formula, symmetry, case, functional, remark, result
alpha-quartz SiO2, P3221, "Tc on Si's site, charge 0, spin 1/2, about C2 symmetry, nucleus: Tc with 4 O at 1.85 to 1.86 Å, part of the defect and with the most spin", DD-PBE0 on HSE06 geometries, "transition-metal guests' couplings missed their lab check; the ground state is unsure; the orbital term is left out, and may be large", a_iso for technetium-99 -545 MHz; ⁹⁹Tc dipolar hyperfine constant b (A∥ = a + 2b) -135 MHz
BiSbTe3, P2/m, "Pb on Sb's site, an ordered alloy, in the growth that favours it most, with chemical potentials relative to the elements of -0.97 eV for Pb and -0.33 eV for Sb", r²SCAN+rVV10 with HSE06 band edges, an unsure finite-size correction; not checked against measurements, E_form at the VBM (q = -1) 0.28 eV; defect formation energy at mid-gap -0.02 eV
bare monoclinic HfO2(-111), -, "reaction H2 → H* + H* (dissociative adsorption), 1.31 nm² cell", transition-state theory on HSE06-D3(BJ)//r²SCAN+rVV10, r2SCAN+rVV10 missed its lab check on barriers, "log10 of the reaction rate per free site (s⁻¹) from the gas phase at 1 Torr and 100 °C -3.9; log10 of the reaction rate per free site (s⁻¹) from the gas phase at 1 Torr and 200 °C -2.4; log10 of the reaction rate per free site (s⁻¹) from the gas phase at 1 Torr and 300 °C -1.4; log10 of the reaction rate per free site (s⁻¹) from the gas phase at 1 Torr and 400 °C -0.7; base-10 log of the elementary-step rate constant, in s⁻¹, from the adsorbed initial state at 100 °C 2.3"
the aqueous cleavage of the Ge-Ge bond of Ge(OH)2F-GeH3 (a cluster model of germanium) by HF2⁻, -, "3 further explicit waters, etchant at 1 mol/L, an alternative to the lowest path found, associative path", LC-ωPBE-D3(BJ)/SMD//B3LYP-D4, this method missed its lab check; the vibrations don't confirm a saddle; ωB97M-V's barriers for Ge and SiGe are far above those from measured etch rates, Δ‡G at 25 °C (greatest increase from the reactants or any preceding local minimum) 165.2 kJ/mol
"CdTe:Sb (F-43m, N_Sb = 9.0×10²⁰ cm⁻³, 6.25% of Te sites)", -, "periodic array of neutral dopants, at the undoped r2SCAN+rVV10 lattice, no spin-orbit coupling", DFT (r2SCAN), not checked against measurements, "E_V(doped) − E_V(undoped) with the host cores aligned 0.220 eV; Bloch character retained by the valence band edge 84 %; Sb character at the top of the valence band 17 %; conduction-band shift ΔE_c relative to the undoped crystal, aligned at the host cores 0.111 eV; Bloch character retained by the conduction band edge 99 %; antimony character of the conduction band edge 3.1 %"
wurtzite AlN, P63mc, "Ga on Al's site next to Si on Al's site, charge +1", DFT (r2SCAN), -, Bader charge of one Al atom 3.4 Å from the defect center 2.41 e; Bader charge of one N atom 3.4 Å from the defect center -2.41 e; Bader charge of one Al atom 3.5 Å from the defect center 2.41 e; mean Bader charge per atom for 4 Al atoms lying 4.1 Å from the defect center 2.41 e
β-Si3N4(0001) with 6.0 NH2 and 6.0 NH per nm², -, "etch step (*N)2(*NH)Si(OCH3) + HCl(g) → (*N)2(*NH)SiCl + CH3OH(g) (HCl replacing OCH3), 1.50 nm² cell", r²SCAN+rVV10, the saddle may be that of another motion, "Δμ_z per cell (TS − initial surface, z pointing out of the surface) -0.84 e Å"
GaInZnO4, R3m, "substitutional B impurity at the In site, ordered model, neutral, B relaxed off the site, like an interstitial beside a vacancy, 1e20 defects/cm³", r²SCAN + T-matrix and Boltzmann transport, "this method missed its lab check; the real, disordered material conducts heat much less well", mean phonon-defect scattering rate τ⁻¹ at 1.5 THz from the force-constant perturbation V_K alone 11 ns⁻¹
amorphous Al2O3 film on amorphous In3GaZn2O8, -, "Zn atom (bonded to 2 O at 1.93 to 1.96 Å, 1 Zn at 2.57 Å and 1 Al at 2.64 Å; 1.7 Å from the defect's centre; 0.7 Å into the amorphous In3GaZn2O8 from the interface) at an O vacancy (charge 0; 0.4 Å into the amorphous Al2O3 from the interface) in a stack", PBEsol ΔSCF on HSE06 geometries, atoms' shifts narrowly missed their lab check; one small model of the interface, ΔBE(Zn 2p) vs. the interior mean of defect-free amorphous In3GaZn2O8 0.80 eV; ΔE_init(Zn 2p) relative to the mean binding energy inside defect-free a-In3GaZn2O8 1.22 eV; final-state relaxation component of the zinc 2p photoemission shift from the average line inside the amorphous In3GaZn2O8 before the defect is introduced -0.42 eV
clean Ru(0001), -, "gain peak (mostly the C-H stretch of CH bonded to two C and Ru; the higher in wavenumber of 2 such) in the infrared difference spectrum (after less before, reacting groups only, field normal to the surface, 20 cm-1 line width) of the step RuCp2 → Ru(C5H5)* + C5H5*, 1.0 nm² cell", r²SCAN+rVV10, not checked against measurements; the product may have lower forms, increase in infrared intensity per cell (equivalent single line of the same height) 2.0 km/mol
interstitial Cl near the interface of amorphous Al2O3 on amorphous InGa3Zn2O8, -, "1.3 Å into the amorphous InGa3Zn2O8 from interface 2, bonded to 1 Ga + 1 In + 1 Zn at charge +1, bonded to 1 Ga + 1 Zn at charge -1", hybrid DFT (HSE06), one site in one model; includes a wider rearrangement of the stack; involves a charge at which the stack's own anions bond to each other; the defect moves or rebonds away from this site; not converged with the cell's size; this method missed its lab check, Fermi level above the amorphous InGa3Zn2O8 VBM at which charge states +1 and -1 have equal formation energy 1.67 eV; conduction band minimum of amorphous InGa3Zn2O8 minus the (+1/-1) charge transition level 1.19 eV; Fermi level above the amorphous Al2O3 VBM at which charge states +1 and -1 have equal formation energy 1.29 eV; conduction band minimum of amorphous Al2O3 minus the (+1/-1) charge transition level 4.15 eV
cubic In2O3 (space group Ia-3) in which Sb replaces 1.56% of the In atoms (4.8×10²⁰ cm⁻³), -, "periodic array of neutral dopants, site beside 6 O, at the undoped r2SCAN lattice, no spin-orbit coupling", TASK on r²SCAN geometries, not checked against measurements, "carrier group velocity at the Fermi surface divided by that of the pristine host band, corrected for the array's zone folding 1.04; Fermi-surface spectral weight of the unfolded band 89 %; Sb character of the band at the Fermi surface 3.7 %; projected weight of the undoped band on the atom to be replaced, at the Fermi surface 0.9 %"
clean Rh(111), -, "ordered monolayer of the thiol C6H6S (R-SH → RS* + ½ H2, R = phenyl), 4.02 molecules per nm², 2 per cell", rev-vdW-DF2, not checked against measurements, surface work function prior to functionalisation 5.45 eV
interfacial Zr in the Ru(0001)/N-TiN(111) coincidence interface (N-terminated TiN), -, "one solute atom per 1.01 nm², matched at 16:13 surface cells, rotated by 13.9°, TiN strained by 0.3% and 0.3%", DFT (r2SCAN), "not checked against measurements; an idealized interface, with no sites tried inside the TiN", "E_seg at the most favorable segregation site, relative to a substitutional site in bulk Ru (negative if bound) -2.77 eV"
amorphous InGaZnO4 with one added Pt atom, -, "charge +3, Fermi level at mid-gap, mean over cells' lowest sites", DFT (r2SCAN), not checked against measurements; a learned potential made the glass, solution energy with respect to elemental bulk Pt 0.94 eV; solution energy referenced to the isolated Pt atom -4.73 eV
metathesis reaction HfH2I2 + AlH3 → HfH3I + AlH2I in the gas phase, -, -, collision-limit rate theory on r²SCAN-D4//ωB97X-D3(BJ), "not checked against measurements; no saddle was found, and the real rate may be far lower; the pair may be trapped as a complex", upper-bound log₁₀[k_∞(100 °C)/(cm³ molec⁻¹ s⁻¹)] -16.2; upper-bound log₁₀[k_∞(200 °C)/(cm³ molec⁻¹ s⁻¹)] -14.6; upper-bound log₁₀[k_∞(300 °C)/(cm³ molec⁻¹ s⁻¹)] -13.5; upper-bound log₁₀[k_∞(400 °C)/(cm³ molec⁻¹ s⁻¹)] -12.7
a-In-Zn-O (cation ratio In:Zn = 1:5), -, "O atom (of a hydroxyl; neighbours Zn at 1.97 Å (which has 4 O), Zn at 2.01 Å (4 O), Zn at 2.06 Å (4 O); H at 1.006 Å; 1.01 Å from the defect) at interstitial H (charge +1; as a hydroxyl; nearest metals Zn at 2.2 Å, Zn at 2.3 Å, Zn at 2.4 Å, Zn at 2.5 Å and Zn at 2.6 Å), 1 eV broadening, energy scale calibrated to ZnO's measured peak", r²SCAN with half a core hole, not checked against measurements; a learned potential made the glass, oxygen K-edge photoabsorption cross section at peak 1 of 2 1.45 Mb; cross section at the 2nd of 2 maxima in the O K-edge NEXAFS 1.09 Mb
rutile GeO2, P42/mnm, "Al on Ge's site, net spin 1 μB at charge 0 and 0 μB at charge -1", hybrid DFT (HSE06), from an extrapolated curve; such values missed their lab check, "relaxation energy in charge state 0, from the equilibrium geometry of charge state -1 0.84 eV; Huang–Rhys factor S for relaxation in charge state 0 from the geometry of charge state -1 18"
AlF3, -, "Al recoil, α-AlF3 structure, bonded to 6 F, 176-atom cell at 0 K, kicked about 3° off [11-20], 38° from pointing at a bonded neighbour, on a line that passes 0.2 Å from the Al atom 4.8 Å ahead, one trajectory after a recoil of 61.6 eV", r²SCAN molecular dynamics, -, kinetic energy of the primary knock-on atom at 3.22 fs 55.37 eV; kinetic energy of the primary knock-on atom at 4.87 fs 48.79 eV; kinetic energy of the primary knock-on atom at 7.2 fs 44.41 eV; kinetic energy of the primary knock-on atom at 10.96 fs 41.00 eV; kinetic energy of the primary knock-on atom at 16.43 fs 10.15 eV; kinetic energy of the primary knock-on atom at 24.02 fs 5.00 eV
vacant O site near the interface of SiO2 on both polar faces of Al0.25Ga0.75N, -, "3.0 Å into the amorphous SiO2 from interface 1, the metal face, (0001), of Al0.25Ga0.75N against SiO2, total charge 0, reaction: Si-Si + H2 → Si-H + H-Si", r²SCAN+rVV10, one path at one site in one model; not checked against measurements, energy change from the isolated neutral site and gaseous H2 to the initial state 0.56 eV; saddle-point energy relative to the neutral site and H2 at infinite separation 1.12 eV; final-state energy relative to the isolated neutral site and gas-phase H2 -0.72 eV
"1L Al2SSe2 (α-In2Se3 prototype, bottom→top S-Al-Se-Al-Se)", -, "the polar form is the one with its fourfold metal below, in the reversed form with its fourfold metal above, on the polar form's lattice", r²SCAN+rVV10, not checked against measurements, top of the valence band at 0.12 of the distance from Γ to M referred to the vacuum level above -5.010 eV; M-point conduction-band minimum (CBM) measured from the upper-surface vacuum level -2.817 eV
ordered AlSb0.125As0.875, F-43m, "interstitial H, an ordered alloy", DD-RSH-CAM, a lower state may be missing; this method missed its lab check, most positive thermodynamically stable charge state 1 e; lowest thermodynamically stable charge state -1 e
Si, Fd-3m, "O substituting for Si at the Lomer dislocation, Burgers vector 1/2⟨110⟩, line along ⟨110⟩, glide plane (001), core structure: 5/7 ring, one defect per 15.4 Å of line", HSE06 on r²SCAN geometries, the same calculation in r2SCAN missed its lab check; the crystal between the cell's cores is strongly sheared, "E_b to the dislocation (E_b > 0 attractive), E_F − E_VBM = 0.23 eV 1.71 eV; E_b to the dislocation (E_b > 0 attractive), E_F − E_VBM = 0.93 eV 1.59 eV"
wurtzite ZnO with Ge on 2.08% of the cation sites and compensating vacancies on 2.08% of the cation sites, -, "stress-free, one quasi-random Zn46GeO48 cell", DFT-PBEsol, not checked against measurements, unit-cell dimension a 3.232 Å; lattice parameter c 5.209 Å